DFT results

* Si0.5Ge0.5(100)-(2×1), with one H on each dimer atom, after adsorbing 1.6 O per nm², reaction 1/2 O2(g) → O(surface), 1.23 nm² cell: RPBE//r2SCAN+rVV10 (remark: r2SCAN+rVV10 missed its lab check on metals; a rebuilt layer, which a real surface needn't reach; one random arrangement of the alloy) mean reaction energy (from zero up to this coverage) -3.03 eV, mean reaction energy (from 0.8 per nm² up to this coverage) -3.08 eV
* zincblende ZnO with 4.17% Sc and 2.08% charge-compensating vacancies on the cation sublattice, stress-free, one quasi-random Zn45Sc2O48 cell: HSE06 on r2SCAN+rVV10 geometries (remark: this method missed its lab check) calculated band gap (counting any defect levels) 2.39 eV
* a 3-atom Pt cluster on bare monoclinic HfO2(-111), lowest form found, unreacted with the surface: GGA-PBEsol (remark: the same calculation in r2SCAN+rVV10 missed its lab check) energy per atom relative to the bulk metal 1.92 eV
* aqueous-phase [Zn(NH2OH)(OH)(H2O)4]+, octahedral, singlet, ligand bound by 1 amine N, protonated at O on N; ligand, in any protonation state: hydroxylamine: ωB97M-V/SMD//B3LYP-D4 with no outer waters Wiberg bond order from Zn to the ligand's amine N 0.14, Wiberg bond order from Zn to hydroxide 0.18, lowest Wiberg bond order from Zn to water 0.09, highest Wiberg bond order from Zn to water 0.10